Q: What does r²SCAN give for Li₃Dy₂HoSe₆ (#12)?
A: The mean electron effective mass is 0.44 electron masses.

Task: estimate the r²SCAN result for La₂OSe₂ (#14).
Answer: mean electron effective mass 2.50 electron masses

Q: What does r2SCAN+rVV10 give for Na₂TlInCl₆ (#146)?
A: The mean electron effective mass is 2.70 electron masses.

Task: estimate the r²SCAN result for CaSn(SO4)3 (R3c).
Answer: mean electron effective mass 0.47 electron masses

Q: What does r²SCAN give for CsBrF₄ (#71)?
A: The mean electron effective mass is 6.10 electron masses.

Q: What does r²SCAN give for BaBeH4 (P42/nmc)?
A: The mean electron effective mass is 0.49 electron masses.

Q: What does r2SCAN+rVV10 give for KNaNbBr₆ (#163)?
A: The mean electron effective mass is 3.60 electron masses.

Task: estimate the r2SCAN+rVV10 result for LiAgH₂F₈ (#2).
Answer: mean electron effective mass 7.70 electron masses

Task: estimate the r²SCAN result for MgGa₂TeO₆ (#15).
Answer: mean electron effective mass 0.99 electron masses

Q: What does r2SCAN+rVV10 give for C₈H₁₀N₄ (#14)?
A: The mean electron effective mass is 2.70 electron masses.

Task: estimate the r2SCAN+rVV10 result for C₁₀H₁₂Cl₂CuO₆ (#15).
Answer: mean electron effective mass 3.40 electron masses

Q: What does r²SCAN give for Sr₂YMnS₅ (#36)?
A: The mean electron effective mass is 2.90 electron masses.

Q: What does r²SCAN give for Na₂CoS₂ (#72)?
A: The mean electron effective mass is 6.10 electron masses.

Task: estimate the r2SCAN+rVV10 result for Rb₃LiTh₂S₆ (#12).
Answer: mean electron effective mass 0.90 electron masses

Q: What does r2SCAN+U+rVV10 give for MgMnI₄ (#12)?
A: The mean electron effective mass is 1.50 electron masses.

Q: What does r²SCAN give for LaAg2O4 (I41/a)?
A: The mean electron effective mass is 3.00 electron masses.